First-principles data

compound, case, method, remark, minimum Cl-Cu distance [Å], mean Bader charge QB per Cl impurity atom [e], mean atomic volume of the Cl solutes from Voronoi tessellation [Å3]
Cl at the asymmetric 52.2° grain boundary (3 -4 0)/(2 -11 10) (Σ75) in fcc Cu, "lowest-lying configuration found, 4.17 solute atoms nm⁻²", r2SCAN meta-GGA, the solute changed the boundary's structure, 2.24, -0.59, 17.7